ordered Hf₀.₅Ti₁.₅NiSi₂ (space group Amm2, No. 38) | GGA-PBEsol | formation energy: -0.8 eV per atom
TaNb₂WC₄ (112̄0) (space group R3m, No. 160), 7.8 Å thick film | r²SCAN | work function: 4.0 eV
HfTa₅C₆ (space group P4/mmm, No. 123), neutral C-site vacancy (site 2 of 4), supercell size: 48 atoms | HSE06 | density of states within about 0.4 eV of the Fermi level: 0.249 states/eV per atom
Ba₂SrS₃ (space group P3̄m1, No. 164) | PET-MAD-S 1.6 (machine-learned potential) | lowest optical phonon at the zone centre (negative if imaginary): 67.99 cm⁻¹